DFT results

| crystal | system | theory | remark | energy of the pre-reaction complex relative to the gas-phase molecule and the bare glass [eV] |
|---|---|---|---|---|
| MgSiO3 (amorphous) | reaction Mg-O + H2O → Mg-OH + H-O of one molecule with one Mg-O bond, single 1.91 Å bond chosen for low E_TS, 5 O around the attacked Mg, 1 Si and 2 Mg around the leaving O, whose other bonds make 88° and 170° with this one | PBE0-D3(BJ) on r²SCAN+rVV10 geometries | not checked against measurements; a learned potential made the glass; other bonds change too; the search is unsure in glasses with a metal | -1.36 |
| Si52N56H16 supercell representing Si-rich amorphous SiN:H with 13 at% H | reaction Si-H + HF → Si-F + H2 of one molecule with one Si-H bond, one site selected as typical, initial bond length 1.47 Å, attacked Si linked to 1 H and 3 N, leaving-group H to 1 Si | rev-vdW-DF2 on r²SCAN+rVV10 geometries | not checked against measurements; the glass is a bond-switching model | 0.31 |
| InGaZnO4 (amorphous) | reaction Ga-O + H2 → Ga-H + H-O of one molecule with one Ga-O bond, attack on Ga with 5 O ligands, at one bond of length 1.89 Å selected for a low TS, leaving O attached to 2 Ga and 1 Zn at 96° and 149° relative to the bond | rev-vdW-DF2 on r²SCAN+rVV10 geometries | not checked against measurements; a learned potential made the glass; other bonds change too; the search is unsure in glasses with a metal | 1.01 |
| hydrogenated amorphous silicon carbonitride (SiCN:H) with 39% H (modelled as Si36N22C28H54) | reaction Si-C + HCl → Si-Cl + H-C of one molecule with one Si-C bond, at one 1.89 Å bond picked for a low transition state and for a low product, with the attacked Si bonded to 1 H, 1 N and 2 C, and the leaving C to 1 H and 3 Si at angles of 90°, 110° and 146° to the bond | r²SCAN on r²SCAN+rVV10 geometries | not checked against measurements; the glass is a bond-switching model | -0.22 |
| H-free a-SiO_xC_y with 9 at.% C (cell composition Si42C10O64) | reaction Si-C + HF → Si-F + H-C of one molecule with one Si-C bond, Si–C 1.89 Å, one bond taken as typical, target Si linked to 2 O and 2 C, outgoing C linked to 4 Si at 82°/112°/120° to the bond | PBE0-D3(BJ) on r²SCAN+rVV10 geometries | not checked against measurements; the glass is a bond-switching model | -0.27 |
| borophosphosilicate glass with three B and two P to 14 Si (modelled as Si28B6P4O75) | reaction Si-O + HF → Si-F + H-O of one molecule with one Si-O bond, at one 1.6 Å bond picked for a low transition state, with the attacked Si bonded to 4 O, and the leaving O to 2 Si at an angle of 138° to the bond | rev-vdW-DF2 on r²SCAN+rVV10 geometries | not checked against measurements; the glass is a bond-switching model | -0.23 |
| SiOCN (amorphous, 11 at% H, model formula Si40O40N18C10H14) | reaction Si-N + NH3 → Si-NH2 + H-N of one molecule with one Si-N bond, one site chosen for a low-lying TS, bond length 1.8 Å, attacked Si neighbors: 1 O + 2 N + 1 C, leaving N neighbors: 3 Si, angles to the bond: 111°, 131° | PBE0-D3(BJ) on r²SCAN+rVV10 geometries | not checked against measurements; the glass is a bond-switching model; other bonds change too | -0.42 |
| amorphous Si46N32C26H28 (SiCN:H, [H] = 21 at.%) | reaction Si-N + H2O → Si-OH + H-N of one molecule with one Si-N bond, one representative bond, d(Si–N) = 1.79 Å, forming ∠Si–N–Si = 115° and 124°, attacked Si bound to 4 N, leaving N to 3 Si | r²SCAN on r²SCAN+rVV10 geometries | not checked against measurements; the glass is a bond-switching model; other bonds change too; this glass's gap and easiest reactions may be those of defects | 0.59 |
| organosilicate glass (SiCOH) with CH3/Si = 1/3 (Si30C10O55H30 model) | reaction Si-CH3 + HF → Si-F + CH4 of one molecule with one Si-CH3 bond, one site picked for a low-lying TS, d(Si–C) = 1.84 Å, attacked Si bound to 3 O + 1 C, leaving C to 3 H + 1 Si, ∠Si–C–X = 110°, 111°, 112° | rev-vdW-DF2 on r²SCAN+rVV10 geometries | not checked against measurements; the glass is a bond-switching model | -0.36 |
| organosilicate glass (SiCOH) with one methyl group to each Si (modelled as Si22C22O33H66) | reaction Si-O + HCl → Si-Cl + H-O of one molecule with one Si-O bond, at one 1.64 Å bond picked for a low transition state, with the attacked Si bonded to O at 1.61, O at 1.64, O at 1.64 and C at 1.84 Å, and the leaving O to 2 Si at an angle of 127° to the bond | r²SCAN+rVV10 | not checked against measurements; the glass is a bond-switching model | -0.49 |
| SiO2 (amorphous) | reaction Si-O + H2 → Si-H + H-O of one molecule with one Si-O bond, one representative site, d(Si–O) = 1.63 Å, ∠Si–O–Si = 128°, attacked Si bound to 4 O, leaving O to 2 Si | r²SCAN+rVV10 | not checked against measurements; a learned potential made the glass | -0.13 |
| Hf2Si2O5N2 (amorphous) | reaction Hf-N + NH3 → Hf-NH2 + H-N of one molecule with one Hf-N bond, single typical site: bond length 2.33 Å, Hf under attack with 6 O and 1 N neighbors, departing N with 1 Si and 3 Hf neighbors and angles to the bond of 90°, 101° and 114° | r²SCAN+rVV10 | not checked against measurements; a learned potential made the glass; other bonds change too; the search is unsure in glasses with a metal; includes a lasting rearrangement of the glass | 0.49 |
| porous carbon-doped oxide (SiCOH) with a methyl-to-silicon ratio of 2:3 (Si27C18O45H54 supercell) | reaction Si-CH3 + HCl → Si-Cl + CH4 of one molecule with one Si-CH3 bond, single typical site: bond length 1.84 Å, Si under attack with 3 O and 1 C neighbors, departing C with 3 H and 1 Si neighbors and angles to the bond of 111°, 111° and 112° | r²SCAN+rVV10 | not checked against measurements; the glass is a bond-switching model | -0.33 |
| fluorinated silicate glass (SiOF) containing 7 at.% F (Si36F8O68 cell) | reaction Si-F + HBr → Si-Br + HF of one molecule with one Si-F bond, evaluated at one typical 1.58 Å bond, with the attacked Si centre forming one Si–F bond (1.58 Å) and three Si–O bonds (1.60, 1.60, 1.63 Å), and the displaced F linked to 1 Si | PBE0-D3(BJ) on r²SCAN+rVV10 geometries | not checked against measurements; the glass is a bond-switching model | -0.11 |
| amorphous Si2N2O | reaction Si-O + HBr → Si-Br + H-O of one molecule with one Si-O bond, at one 1.6 Å bond picked as typical, with the attacked Si bonded to 3 O and 1 N, and the leaving O to 2 Si at an angle of 145° to the bond | r²SCAN+rVV10 | not checked against measurements; a learned potential made the glass; other bonds change too | 2.86 |
| ZrO2 (amorphous) | reaction Zr-O + NH3 → Zr-NH2 + H-O of one molecule with one Zr-O bond, at one 2.18 Å bond picked for a low product, with the attacked Zr bonded to 6 O, and the leaving O to 4 Zr at angles of 100°, 103° and 106° to the bond | r²SCAN+rVV10 | not checked against measurements; a learned potential made the glass; other bonds change too; the search is unsure in glasses with a metal | -0.13 |
| Si3N4 (amorphous) | reaction Si-N + NH3 → Si-NH2 + H-N of one molecule with one Si-N bond, one representative bond, d(Si–N) = 1.84 Å, forming ∠Si–N–Si = 102° and 118°, attacked Si bound to 4 N, leaving N to 3 Si | PBE0-D3(BJ) on r²SCAN+rVV10 geometries | not checked against measurements; a learned potential made the glass; other bonds change too; the molecule is no longer intact at the start | 1.52 |
| hydrogenated amorphous silicon carbide (SiC:H) with 42% H (modelled as Si40C44H60) | reaction Si-H + H2O → Si-OH + H2 of one molecule with one Si-H bond, at one 1.49 Å bond picked for a low transition state, with the attacked Si bonded to H at 1.49, C at 1.86, C at 1.90 and C at 1.92 Å, and the leaving H to 1 Si | PBE0-D3(BJ) on r²SCAN+rVV10 geometries | not checked against measurements; the glass is a bond-switching model | -0.37 |
| amorphous hydrogenated silicon nitride (SiN:H) with 20 atomic percent hydrogen (simulation cell Si44N62H26) | reaction Si-H + H2O → Si-OH + H2 of one molecule with one Si-H bond, single site chosen for low product energy, bond length: 1.48 Å, attacked Si coordination: 1 H + 3 N, leaving H coordination: 1 Si | r²SCAN on r²SCAN+rVV10 geometries | not checked against measurements; the glass is a bond-switching model | -0.50 |
| La2Si2O7 (amorphous) | reaction Si-O + H2O → Si-OH + H-O of one molecule with one Si-O bond, attack on Si with 4 O ligands, at one bond of length 1.61 Å selected for a low TS, leaving O attached to 1 Si and 2 La at 115° and 144° relative to the bond | PBE0-D3(BJ) on r²SCAN+rVV10 geometries | not checked against measurements; a learned potential made the glass; other bonds change too; the search is unsure in glasses with a metal | -0.21 |
| SiBCN (amorphous, 8 at% H, model formula Si28B24N54C8H10) | reaction Si-N + H2O → Si-OH + H-N of one molecule with one Si-N bond, one bond chosen for a low-lying TS, d(Si–N) = 1.84 Å, ∠Si–N–Si = 108° and 129° from this bond, 4 N on the attacked Si, 3 Si on the leaving N | r²SCAN+rVV10 | not checked against measurements; the glass is a bond-switching model; this glass's gap and easiest reactions may be those of defects | -0.93 |
| Ta2O5 (amorphous) | reaction Ta-O + H2 → Ta-H + H-O of one molecule with one Ta-O bond, single 1.92 Å bond picked for low TS energy, attacked Ta 5-fold coordinated by O, leaving O 2-fold coordinated by Ta, bond angle at that O 132° | PBE0-D3(BJ) on r²SCAN+rVV10 geometries | not checked against measurements; a learned potential made the glass; the search is unsure in glasses with a metal | 0.05 |
| amorphous GeO2 | reaction Ge-O + HF → Ge-F + H-O of one molecule with one Ge-O bond, at one 1.73 Å bond picked for a low transition state, with the attacked Ge bonded to 4 O, and the leaving O to 2 Ge at an angle of 130° to the bond | r²SCAN+rVV10 | not checked against measurements; a learned potential made the glass | -0.70 |
| Al2O3 (amorphous) | reaction Al-O + H2O → Al-OH + H-O of one molecule with one Al-O bond, one representative bond, d(Al–O) = 1.95 Å, forming ∠Al–O–Al = 98° and 121°, attacked Al bound to 5 O, leaving O to 3 Al | r²SCAN on r²SCAN+rVV10 geometries | not checked against measurements; a learned potential made the glass; other bonds change too; the search is unsure in glasses with a metal; includes a lasting rearrangement of the glass | 0.06 |